DFT results

With TASK, we obtain for an O vacancy with added NH near the interface of SiO2 on the polar faces of 4H-SiC (model 3) (0.8 Å into the amorphous SiO2 from interface 1, the Si face, (0001), of 4H-SiC against SiO2) (remark: one site in one model; shallow levels aren't counted) a stable net charge throughout the forbidden gap of the 4H polytype of SiC of 0.00 e.